DFT results

* bare Ni(111), ordered monolayer of the carboxylic acid C3H6O2 (R-COOH → RCOO* + ½ H2, R = ethyl), 4.81 molecules per nm², 1 per cell: BEEF-vdW on rev-vdW-DF2 geometries (remark: not checked against measurements; uncertain by about 0.2 μB) spin moment of the ferromagnetic slab after coating minus that before 0.2 μB per molecule
* clean Co(0001), ordered monolayer of the phosphonic acid C10H6F17O3P (R-PO(OH)2 → RPO3* + H2, R = 1H,1H,2H,2H-perfluorodecyl), 2.72 molecules per nm², 1 per cell: rev-vdW-DF2 (remark: not checked against measurements; uncertain by about 0.2 μB) spin moment of the ferromagnetic slab after coating minus that before 0.1 μB per molecule